Computed values

Q: What does LAK on r2SCAN geometries give for an O atom (bonded to 3 In; to 4 In without the defect; 2.99 Å from the defect) at interstitial H (charge -1; as a hydroxyl; nearest metals In at 2.6 Å, In at 2.6 Å, In at 2.8 Å, In at 2.9 Å and In at 3.3 Å) in In-Ga-O in the amorphous phase (In:Ga at. ratio 2:1) (remark: such values missed their lab check; a learned potential made the glass; metals trap two of the electrons, and in HSE06 such forms are almost never as stable as charge +1)?
A: The ¹⁷O quadrupole coupling constant (C_Q) is 2.24 MHz.

Task: estimate the DFT (r2SCAN) result for an O atom (bonded to 2 In and 1 Ga; 3.47 Å from the defect) at interstitial H (charge +1; as a hydroxyl; nearest metals Ga at 2.4 Å, Zn at 2.7 Å, In at 2.7 Å, Ga at 2.8 Å and In at 3.2 Å) in amorphous phase of In-Ga-Zn-O with 3:2:1 cation stoichiometry (remark: such values missed their lab check; a learned potential made the glass).
Answer: ¹⁷O quadrupole coupling constant (C_Q) 5.33 MHz and electric field gradient asymmetry parameter 0.43